Calculated properties

* InF3···(CH3)2NNH2 reactant complex on the gas-phase protonolysis pathway to In(CH3N(CH3)NH)F2 + HF, spin-zero state: PW6B95-D3(BJ)//ωB97X-D3(BJ) (remark: not checked against measurements) ΔH_298 with respect to the isolated reactants -149.8 kJ mol⁻¹
* thermal Ir ALD on Ir(111) (IrCl(CO)3/purge/AlH3(N(CH3)3)/purge), doses: 10 Pa for 2 s then 100 Pa for 10 s, with 5 s purges: a mean-field microkinetic model on r2SCAN+rVV10//rev-vdW-DF2 (worse than guessing on published processes) (remark: this model missed its lab check; the model has no sink for the precursor's carbon, so any that stays limits growth; unlimited, CVD-like growth from an endless supply of gas, off the film's composition, with solid C favoured; the co-reactant alone keeps depositing its own metal; the outcome rests on a by-product's vapour pressure, which is very unsure) net GPC (Ir, 400 °C) 30 atoms/nm²